DFT results

crystal, space group, system, observed, theory, remark, formation energy [eV atom⁻¹]
triclinic Ga4Se3S3, "P1, No. 1", -, -, PET-MAD-S 1.6+D3(BJ) (machine-learned potential), -, -0.8
orthorhombic FeNiB2, "Amm2, No. 38", -, -, PET-OMat-S (machine-learned potential), -, -0.3
Y3BiO4SeS, Amm2, -, -, MACE-MPA-0 (machine-learned potential), -, -2.6
RuCuAl4, I422, -, -, DFT-r2SCAN, -, -0.3
monoclinic BiSbSeTe2, "C2/m, No. 12", -, -, PBEsol+D3(BJ), -, -0.3
SbNbS4, P-6m2, -, -, PBE+D3(BJ), -, -0.6
orthorhombic TiNbO4, "Cmmm, No. 65", -, -, vdW-DF, doubtful: it includes the strain energy of another functional's geometry, -3.0
triclinic Ag4Mg2Ge2Te5S3, "P1, No. 1", -, -, PET-MAD-S 1.6+D3(BJ) (machine-learned potential), -, -0.4
monoclinic InGaAl2Sb2As2, "Pm, No. 6", -, -, DFT-r2SCAN, doubtful: it includes the strain energy of another functional's geometry, -0.3
hexagonal Zr6CoGa2, "P-62m, No. 189", -, -, MACE-MPA-0 (machine-learned potential), -, -0.4
tetragonal GaScPN, "I-4m2, No. 119", -, -, WC, doubtful: it includes the strain energy of another functional's geometry, -0.8
orthorhombic Pt2SnSi, "Pmn21, No. 31", -, -, PET-MAD-S 1.6 (machine-learned potential), -, -0.6
tetragonal CuSnO2, "P4mm, No. 99", "2D form, layer number N = 1", -, DFT (LDA), -, -0.9
FeSb2, Pnnm, -, "formation enthalpy = -15.1 kJ/mol, or -0.0522 eV/atom (298 K)", DFT-PBE, -, 0.1
trigonal CrPtTe4, "P-3m1, No. 164", -, -, DFT-PBEsol, -, -0.3
TaMoN2, P63/mmc, -, -, DFT-r2SCAN, -, -0.9
monoclinic Ru2Rh, "C2/c, No. 15", -, -, DFT (LDA), -, 0.0
Y2Sc3InN6, Cm, -, -, DFT-PBEsol, -, -1.6
orthorhombic Cd3ZnS2Te2, "Cmm2, No. 35", -, -, DFT-PBEsol, -, -0.5
tetragonal IrCuAl4, "I422, No. 97", -, -, DFT-PBE, doubtful: it includes the strain energy of another functional's geometry, -0.4
monoclinic PdNiGeSi, "P21/m, No. 11", -, -, DFT-PBE, -, -0.4
rhombohedral GaAl3P3As, "R3m, No. 160", -, -, DFT-PBEsol, doubtful: it includes the strain energy of another functional's geometry, -0.5
YInGa4Al2N8, Pm, -, -, revPBE, doubtful: it includes the strain energy of another functional's geometry, -0.5
monoclinic CdHgTe2, "Cm, No. 8", -, -, DFT-PBEsol, -, -0.3
tetragonal LiMnNbO4, "P4322, No. 95", -, -, DFT-PBE, -, -2.2
tetragonal Ca2CuO2Br2, "I4/mmm, No. 139", "2D form, layer number N = 1", -, MACE-MPA-0 (machine-learned potential), doubtful: it includes the strain energy of another functional's geometry, -2.0
orthorhombic Hf3N2O3, "Cmcm, No. 63", -, -, DFT-PBE, doubtful: it includes the strain energy of another functional's geometry, -2.8
orthorhombic In6P2Sb3As, "Pmm2, No. 25", -, -, DFT-r2SCAN, -, -0.3
Hf2Zr2P4I3Cl, -, sheet, -, MACE-MPA-0+D3(BJ) (machine-learned potential), -, -0.9
IrO2, P42/mnm, -, formation enthalpy = -242 kJ/mol, SevenNet-l3i5 (machine-learned potential), -, -0.8
monoclinic Sn3SiO8, "C2/m, No. 12", -, -, DFT-PBE, doubtful: it includes the strain energy of another functional's geometry, -1.8
SnBiSbTe4, -, sheet, -, PET-MAD-S 1.6 (machine-learned potential), -, -0.2